1. surface reaction CH3NH_ads → CH3N_ads + H_ads on single-crystal Ru(0001): harmonic transition-state theory on r2SCAN+rVV10//rev-vdW-DF2 (remark: the same calculation in rev-vdW-DF2 missed its lab check on barriers) base-10 logarithm of the forward reaction rate constant in s⁻¹ at 200 °C 7.6, base-10 logarithm of the forward reaction rate constant in s⁻¹ at 300 °C 8.6, base-10 logarithm of the forward reaction rate constant in s⁻¹ at 400 °C 9.3, log10(k_rev/s⁻¹) at 300 °C, per site at unit coverages -0.5